Calculated properties

tetragonal ZnGa2Se4(100)/cubic LaN(100) stack / r2SCAN+rVV10 with HSE06 band edges / valence band step from LaN to ZnGa2Se4 -1.00 eV / conduction band step from LaN to ZnGa2Se4 0.786 eV
orthorhombic PbO(100)/tetragonal CuInSe2(101) stack / r2SCAN+rVV10 with HSE06 band edges / valence band step from CuInSe2 to PbO 0.0592 eV / conduction band step from CuInSe2 to PbO 2.22 eV
I-42m Cu2CdGeTe4(001) on Fm-3m MnO(100) / r2SCAN+rVV10 with HSE06 band edges / valence band step from MnO to Cu2CdGeTe4 0.950 eV / conduction band step from MnO to Cu2CdGeTe4 -1.53 eV
HfO2(011) [Pbca]/trigonal GeO2(10-10) stack / r2SCAN+rVV10 with HSE06 band edges / valence band step from GeO2 to HfO2 0.659 eV / conduction band step from GeO2 to HfO2 1.24 eV
cubic SrSe(100)/monoclinic BiSe2(100) stack / r2SCAN+rVV10 with HSE06 band edges / valence band step from BiSe2 to SrSe -0.227 eV / conduction band step from BiSe2 to SrSe 1.77 eV
P63/mmc LiNbO2(0001) on Pbam Bi2Al4O9(010) / r2SCAN+rVV10 with HSE06 band edges / valence band step from Bi2Al4O9 to LiNbO2 3.77 eV / conduction band step from Bi2Al4O9 to LiNbO2 2.27 eV
hexagonal Li3As(0001)/tetragonal CaGeN2(110) stack / r2SCAN+rVV10 with HSE06 band edges / valence band step from CaGeN2 to Li3As 1.60 eV / conduction band step from CaGeN2 to Li3As -1.33 eV
F-43m TiPtGe(110) on Fm-3m Ba2MgWO6(110) / r2SCAN+rVV10 with HSE06 band edges / valence band step from Ba2MgWO6 to TiPtGe 3.81 eV / conduction band step from Ba2MgWO6 to TiPtGe 1.02 eV
cubic Si(110)/orthorhombic Sc2S3(001) stack / r2SCAN+rVV10 with HSE06 band edges / valence band step from Sc2S3 to Si 1.49 eV / conduction band step from Sc2S3 to Si 0.676 eV
cubic NiO(100)/cubic MgO(100) stack / r2SCAN+rVV10 with HSE06 band edges / valence band step from MgO to NiO 1.22 eV / conduction band step from MgO to NiO -0.840 eV
cubic LiBr(100)/rhombohedral KPrTe2(0001) stack, lattice match 2 / r2SCAN+rVV10 with HSE06 band edges (remark: 4f levels left out) / valence band step from KPrTe2 to LiBr -4.38 eV / conduction band step from KPrTe2 to LiBr 0.152 eV
rhombohedral MoS2(0001)/orthorhombic CdP2(100) stack / r2SCAN+rVV10 with HSE06 band edges / valence band step from CdP2 to MoS2 -0.495 eV / conduction band step from CdP2 to MoS2 -1.20 eV
cubic Si(110)/orthorhombic ZnSiN2(010) stack / r2SCAN+rVV10 with HSE06 band edges / valence band step from ZnSiN2 to Si 2.53 eV / conduction band step from ZnSiN2 to Si -1.23 eV
cubic BeS(110)/tetragonal CdSnAs2(110) stack / r2SCAN+rVV10 with HSE06 band edges / valence band step from CdSnAs2 to BeS -2.08 eV / conduction band step from CdSnAs2 to BeS 1.81 eV
cubic Li2O(111)/cubic SrTiO3(100) stack / r2SCAN+rVV10 with HSE06 band edges / valence band step from SrTiO3 to Li2O 0.233 eV / conduction band step from SrTiO3 to Li2O 3.56 eV
tetragonal BiOBr(001)/cubic Ge(100) stack / r2SCAN+rVV10 with HSE06 band edges / valence band step from Ge to BiOBr -3.14 eV / conduction band step from Ge to BiOBr -1.02 eV